Simulation summary

Task: estimate the PBEsol result for the La(Mg) (q = 0) defect in BaCoLaMg2 (P4/mmm) (30-atom host supercell).
Answer: D(E) averaged from about 0.4 eV below to about 0.4 eV above EF 0.791 states/eV per atom